Relaxed structures from a DFT study of cyclo[CH2CH2CH2CH2CH] adsorbed on Ir(100)

They can include metastable forms and reference structures, such as a clean host or a free molecule. Learned potentials proposed many of the starting structures, and made any amorphous part.

A slab (C5H9Ir80), relaxed in rev-vdW-DF2 with the first 48 atoms held:
94
Lattice="10.9144 0 0 0 10.9144 0 0 0 25" pbc="T T F"
Ir 0 0 6
Ir 2.729 0 6
Ir 5.457 0 6
Ir 8.186 0 6
Ir 0 2.729 6
Ir 2.729 2.729 6
Ir 5.457 2.729 6
Ir 8.186 2.729 6
Ir 0 5.457 6
Ir 2.729 5.457 6
Ir 5.457 5.457 6
Ir 8.186 5.457 6
Ir 0 8.186 6
Ir 2.729 8.186 6
Ir 5.457 8.186 6
Ir 8.186 8.186 6
Ir 1.364 1.364 7.929
Ir 4.093 1.364 7.929
Ir 6.822 1.364 7.929
Ir 9.55 1.364 7.929
Ir 1.364 4.093 7.929
Ir 4.093 4.093 7.929
Ir 6.822 4.093 7.929
Ir 9.55 4.093 7.929
Ir 1.364 6.822 7.929
Ir 4.093 6.822 7.929
Ir 6.822 6.822 7.929
Ir 9.55 6.822 7.929
Ir 1.364 9.55 7.929
Ir 4.093 9.55 7.929
Ir 6.822 9.55 7.929
Ir 9.55 9.55 7.929
Ir 0 0 9.859
Ir 2.729 0 9.859
Ir 5.457 0 9.859
Ir 8.186 0 9.859
Ir 0 2.729 9.859
Ir 2.729 2.729 9.859
Ir 5.457 2.729 9.859
Ir 8.186 2.729 9.859
Ir 0 5.457 9.859
Ir 2.729 5.457 9.859
Ir 5.457 5.457 9.859
Ir 8.186 5.457 9.859
Ir 0 8.186 9.859
Ir 2.729 8.186 9.859
Ir 5.457 8.186 9.859
Ir 8.186 8.186 9.859
Ir 1.362 1.366 11.813
Ir 4.096 1.367 11.814
Ir 6.824 1.366 11.816
Ir 9.545 1.365 11.813
Ir 1.364 4.097 11.816
Ir 4.094 4.096 11.817
Ir 6.822 4.09 11.814
Ir 9.546 4.09 11.812
Ir 1.373 6.826 11.842
Ir 4.089 6.824 11.836
Ir 6.821 6.821 11.814
Ir 9.556 6.825 11.82
Ir 1.367 9.548 11.833
Ir 4.088 9.545 11.833
Ir 9.555 9.548 11.821
Ir 6.82 9.552 11.818
Ir 2.727 0.021 13.631
Ir 5.459 0.005 13.638
Ir 8.186 0.001 13.639
Ir 10.91 0.015 13.635
Ir -0.001 2.729 13.636
Ir 2.728 2.726 13.634
Ir 5.458 2.729 13.638
Ir 8.185 2.729 13.639
Ir 10.902 5.441 13.632
Ir 5.47 5.45 13.633
Ir 8.186 5.457 13.637
Ir 5.469 8.187 13.64
Ir 8.175 8.185 13.637
Ir 2.725 5.434 13.657
Ir 2.729 8.2 13.719
Ir 10.892 8.188 13.665
H 0.386 8.09 15.636
H 2.809 5.559 15.774
C 2.625 8.365 15.853
H 2.885 9.423 16.015
H 4.545 7.278 16.136
C 1.237 8.023 16.403
H 0.576 5.918 16.524
C 3.561 7.418 16.614
C 2.754 6.133 16.752
C 1.311 6.596 16.989
H 0.918 8.777 17.144
H 3.136 5.432 17.508
H 3.747 7.849 17.618
H 1.086 6.622 18.067

A slab (C5H9Ir80), relaxed in rev-vdW-DF2 with the first 48 atoms held:
94
Lattice="10.9144 0 0 0 10.9144 0 0 0 25" pbc="T T F"
Ir 0 0 6
Ir 2.729 0 6
Ir 5.457 0 6
Ir 8.186 0 6
Ir 0 2.729 6
Ir 2.729 2.729 6
Ir 5.457 2.729 6
Ir 8.186 2.729 6
Ir 0 5.457 6
Ir 2.729 5.457 6
Ir 5.457 5.457 6
Ir 8.186 5.457 6
Ir 0 8.186 6
Ir 2.729 8.186 6
Ir 5.457 8.186 6
Ir 8.186 8.186 6
Ir 1.364 1.364 7.929
Ir 4.093 1.364 7.929
Ir 6.822 1.364 7.929
Ir 9.55 1.364 7.929
Ir 1.364 4.093 7.929
Ir 4.093 4.093 7.929
Ir 6.822 4.093 7.929
Ir 9.55 4.093 7.929
Ir 1.364 6.822 7.929
Ir 4.093 6.822 7.929
Ir 6.822 6.822 7.929
Ir 9.55 6.822 7.929
Ir 1.364 9.55 7.929
Ir 4.093 9.55 7.929
Ir 6.822 9.55 7.929
Ir 9.55 9.55 7.929
Ir 0 0 9.859
Ir 2.729 0 9.859
Ir 5.457 0 9.859
Ir 8.186 0 9.859
Ir 0 2.729 9.859
Ir 2.729 2.729 9.859
Ir 5.457 2.729 9.859
Ir 8.186 2.729 9.859
Ir 0 5.457 9.859
Ir 2.729 5.457 9.859
Ir 5.457 5.457 9.859
Ir 8.186 5.457 9.859
Ir 0 8.186 9.859
Ir 2.729 8.186 9.859
Ir 5.457 8.186 9.859
Ir 8.186 8.186 9.859
Ir 1.366 1.365 11.814
Ir 4.095 1.362 11.825
Ir 6.82 1.362 11.825
Ir 9.548 1.365 11.814
Ir 1.364 4.091 11.817
Ir 4.095 4.093 11.822
Ir 6.819 4.093 11.822
Ir 9.551 4.091 11.817
Ir 1.365 6.813 11.809
Ir 4.103 6.832 11.834
Ir 6.812 6.832 11.834
Ir 9.549 6.813 11.809
Ir 1.362 9.547 11.81
Ir 9.552 9.547 11.81
Ir 4.09 9.552 11.832
Ir 6.824 9.552 11.832
Ir 2.705 0.007 13.637
Ir 8.209 0.007 13.637
Ir 0 2.725 13.637
Ir 2.727 2.731 13.64
Ir 5.457 2.721 13.645
Ir 8.188 2.731 13.64
Ir 5.457 5.44 13.647
Ir 0 5.456 13.638
Ir 2.725 5.453 13.64
Ir 8.189 5.453 13.64
Ir 0 8.184 13.633
Ir 2.7 8.174 13.63
Ir 8.214 8.174 13.63
Ir 0 10.912 13.634
Ir 5.457 0.004 13.701
Ir 5.457 8.162 13.714
H 5.455 8.715 15.462
C 5.456 9.925 15.55
H 3.298 10.353 15.897
H 7.613 10.354 15.897
C 4.257 10.256 16.452
C 6.654 10.256 16.453
H 4.298 1.51 16.6
H 6.616 1.51 16.607
C 4.677 0.642 17.162
C 6.233 0.641 17.164
H 4.109 9.435 17.179
H 6.803 9.434 17.178
H 4.255 0.694 18.174
H 6.651 0.689 18.179

A slab (C5H9Ir80), relaxed in rev-vdW-DF2 with the first 48 atoms held:
94
Lattice="10.9144 0 0 0 10.9144 0 0 0 25" pbc="T T F"
Ir 0 0 6
Ir 2.729 0 6
Ir 5.457 0 6
Ir 8.186 0 6
Ir 0 2.729 6
Ir 2.729 2.729 6
Ir 5.457 2.729 6
Ir 8.186 2.729 6
Ir 0 5.457 6
Ir 2.729 5.457 6
Ir 5.457 5.457 6
Ir 8.186 5.457 6
Ir 0 8.186 6
Ir 2.729 8.186 6
Ir 5.457 8.186 6
Ir 8.186 8.186 6
Ir 1.364 1.364 7.929
Ir 4.093 1.364 7.929
Ir 6.822 1.364 7.929
Ir 9.55 1.364 7.929
Ir 1.364 4.093 7.929
Ir 4.093 4.093 7.929
Ir 6.822 4.093 7.929
Ir 9.55 4.093 7.929
Ir 1.364 6.822 7.929
Ir 4.093 6.822 7.929
Ir 6.822 6.822 7.929
Ir 9.55 6.822 7.929
Ir 1.364 9.55 7.929
Ir 4.093 9.55 7.929
Ir 6.822 9.55 7.929
Ir 9.55 9.55 7.929
Ir 0 0 9.859
Ir 2.729 0 9.859
Ir 5.457 0 9.859
Ir 8.186 0 9.859
Ir 0 2.729 9.859
Ir 2.729 2.729 9.859
Ir 5.457 2.729 9.859
Ir 8.186 2.729 9.859
Ir 0 5.457 9.859
Ir 2.729 5.457 9.859
Ir 5.457 5.457 9.859
Ir 8.186 5.457 9.859
Ir 0 8.186 9.859
Ir 2.729 8.186 9.859
Ir 5.457 8.186 9.859
Ir 8.186 8.186 9.859
Ir 1.358 1.367 11.82
Ir 4.093 1.364 11.815
Ir 6.825 1.366 11.836
Ir 9.542 1.369 11.842
Ir 1.36 4.091 11.821
Ir 4.095 4.095 11.818
Ir 6.826 4.087 11.834
Ir 9.548 4.09 11.834
Ir 1.37 6.822 11.813
Ir 4.091 6.823 11.816
Ir 6.819 6.823 11.814
Ir 9.553 6.823 11.813
Ir 1.369 9.547 11.811
Ir 4.093 9.547 11.814
Ir 6.821 9.552 11.817
Ir 9.55 9.554 11.816
Ir 2.729 -0.001 13.637
Ir 2.739 2.728 13.637
Ir 5.446 2.729 13.641
Ir 0.004 5.472 13.635
Ir 2.729 5.458 13.639
Ir 5.455 5.462 13.638
Ir 8.188 5.477 13.631
Ir 0.001 8.187 13.636
Ir 2.729 8.186 13.639
Ir 5.457 8.186 13.638
Ir 8.187 8.182 13.634
Ir 0.013 10.898 13.632
Ir 5.445 10.907 13.633
Ir 0.024 2.731 13.665
Ir 8.186 2.74 13.721
Ir 8.189 10.89 13.656
H 10.539 2.644 15.642
H 8.12 0.071 15.76
C 8.296 2.883 15.858
H 8.029 3.937 16.029
H 6.384 1.782 16.147
C 9.688 2.547 16.403
H 10.359 0.443 16.461
C 7.371 1.923 16.618
C 8.186 0.642 16.74
C 9.632 1.108 16.96
H 9.992 3.289 17.163
H 7.816 10.848 17.495
H 7.192 2.345 17.627
H 9.881 1.107 18.032

A slab (C5H9Ir80), relaxed in rev-vdW-DF2 with the first 48 atoms held:
94
Lattice="10.9144 0 0 0 10.9144 0 0 0 25" pbc="T T F"
Ir 0 0 6
Ir 2.729 0 6
Ir 5.457 0 6
Ir 8.186 0 6
Ir 0 2.729 6
Ir 2.729 2.729 6
Ir 5.457 2.729 6
Ir 8.186 2.729 6
Ir 0 5.457 6
Ir 2.729 5.457 6
Ir 5.457 5.457 6
Ir 8.186 5.457 6
Ir 0 8.186 6
Ir 2.729 8.186 6
Ir 5.457 8.186 6
Ir 8.186 8.186 6
Ir 1.364 1.364 7.929
Ir 4.093 1.364 7.929
Ir 6.822 1.364 7.929
Ir 9.55 1.364 7.929
Ir 1.364 4.093 7.929
Ir 4.093 4.093 7.929
Ir 6.822 4.093 7.929
Ir 9.55 4.093 7.929
Ir 1.364 6.822 7.929
Ir 4.093 6.822 7.929
Ir 6.822 6.822 7.929
Ir 9.55 6.822 7.929
Ir 1.364 9.55 7.929
Ir 4.093 9.55 7.929
Ir 6.822 9.55 7.929
Ir 9.55 9.55 7.929
Ir 0 0 9.859
Ir 2.729 0 9.859
Ir 5.457 0 9.859
Ir 8.186 0 9.859
Ir 0 2.729 9.859
Ir 2.729 2.729 9.859
Ir 5.457 2.729 9.859
Ir 8.186 2.729 9.859
Ir 0 5.457 9.859
Ir 2.729 5.457 9.859
Ir 5.457 5.457 9.859
Ir 8.186 5.457 9.859
Ir 0 8.186 9.859
Ir 2.729 8.186 9.859
Ir 5.457 8.186 9.859
Ir 8.186 8.186 9.859
Ir 1.367 1.366 11.81
Ir 4.102 1.364 11.81
Ir 6.824 1.364 11.818
Ir 9.548 1.363 11.812
Ir 1.368 4.091 11.81
Ir 4.102 4.094 11.81
Ir 6.824 4.093 11.818
Ir 9.548 4.094 11.812
Ir 1.36 6.82 11.834
Ir 4.083 6.831 11.833
Ir 6.822 6.824 11.822
Ir 9.553 6.824 11.826
Ir 4.083 9.541 11.833
Ir 6.823 9.547 11.822
Ir 9.554 9.547 11.827
Ir 1.361 9.552 11.834
Ir 2.739 0.026 13.63
Ir 5.461 0.003 13.64
Ir 8.184 0.003 13.64
Ir 10.908 0.025 13.633
Ir 0.002 2.729 13.633
Ir 2.73 2.729 13.633
Ir 5.458 2.729 13.638
Ir 8.189 2.729 13.637
Ir 2.738 5.431 13.631
Ir 10.908 5.432 13.632
Ir 5.461 5.454 13.641
Ir 8.184 5.454 13.64
Ir 5.475 8.186 13.646
Ir 8.194 8.186 13.647
Ir 2.758 8.186 13.71
Ir 10.912 8.185 13.716
H 2.219 8.183 15.432
C 0.981 8.185 15.552
H 1.27 6.069 16.101
H 1.164 10.333 16.055
H 10.617 6.773 16.539
C 0.784 6.981 16.487
C 0.799 9.385 16.488
H 10.631 9.497 16.679
H 2.614 9.196 17.653
C 1.543 8.965 17.766
C 1.328 7.431 17.871
H 2.267 6.915 18.112
H 0.608 7.18 18.662
H 1.184 9.506 18.652

A slab (C5H9Ir80), relaxed in rev-vdW-DF2 with the first 48 atoms held:
94
Lattice="10.9144 0 0 0 10.9144 0 0 0 25" pbc="T T F"
Ir 0 0 6
Ir 2.729 0 6
Ir 5.457 0 6
Ir 8.186 0 6
Ir 0 2.729 6
Ir 2.729 2.729 6
Ir 5.457 2.729 6
Ir 8.186 2.729 6
Ir 0 5.457 6
Ir 2.729 5.457 6
Ir 5.457 5.457 6
Ir 8.186 5.457 6
Ir 0 8.186 6
Ir 2.729 8.186 6
Ir 5.457 8.186 6
Ir 8.186 8.186 6
Ir 1.364 1.364 7.929
Ir 4.093 1.364 7.929
Ir 6.822 1.364 7.929
Ir 9.55 1.364 7.929
Ir 1.364 4.093 7.929
Ir 4.093 4.093 7.929
Ir 6.822 4.093 7.929
Ir 9.55 4.093 7.929
Ir 1.364 6.822 7.929
Ir 4.093 6.822 7.929
Ir 6.822 6.822 7.929
Ir 9.55 6.822 7.929
Ir 1.364 9.55 7.929
Ir 4.093 9.55 7.929
Ir 6.822 9.55 7.929
Ir 9.55 9.55 7.929
Ir 0 0 9.859
Ir 2.729 0 9.859
Ir 5.457 0 9.859
Ir 8.186 0 9.859
Ir 0 2.729 9.859
Ir 2.729 2.729 9.859
Ir 5.457 2.729 9.859
Ir 8.186 2.729 9.859
Ir 0 5.457 9.859
Ir 2.729 5.457 9.859
Ir 5.457 5.457 9.859
Ir 8.186 5.457 9.859
Ir 0 8.186 9.859
Ir 2.729 8.186 9.859
Ir 5.457 8.186 9.859
Ir 8.186 8.186 9.859
Ir 1.37 1.365 11.812
Ir 4.093 1.365 11.817
Ir 6.819 1.364 11.816
Ir 9.551 1.364 11.814
Ir 1.368 4.09 11.811
Ir 4.093 4.088 11.814
Ir 6.823 4.096 11.819
Ir 9.547 4.098 11.819
Ir 1.359 6.826 11.82
Ir 4.094 6.82 11.815
Ir 6.825 6.825 11.833
Ir 9.548 6.825 11.837
Ir 1.361 9.549 11.82
Ir 6.824 9.547 11.831
Ir 9.548 9.546 11.835
Ir 4.093 9.552 11.817
Ir 0.005 0.02 13.631
Ir 2.729 0.001 13.639
Ir 5.456 0.001 13.64
Ir 8.188 0.01 13.637
Ir 0.001 2.729 13.636
Ir 2.729 2.728 13.64
Ir 5.457 2.729 13.639
Ir 8.186 2.716 13.636
Ir 0.015 5.44 13.634
Ir 2.729 5.456 13.637
Ir 5.442 5.454 13.634
Ir 2.74 8.185 13.637
Ir 5.447 8.184 13.639
Ir 8.184 5.43 13.662
Ir 0.03 8.179 13.67
Ir 8.193 8.18 13.716
H 8.136 5.77 15.617
H 10.592 8.315 15.64
C 8.386 8.03 15.825
H 7.561 8.673 16.17
C 8.245 6.607 16.398
C 9.719 8.553 16.359
H 9.748 9.644 16.479
H 10.27 5.843 16.576
H 7.309 6.504 16.971
C 9.513 6.329 17.22
C 10.01 7.724 17.614
H 0.155 7.745 17.908
H 9.329 5.662 18.073
H 9.417 8.127 18.454
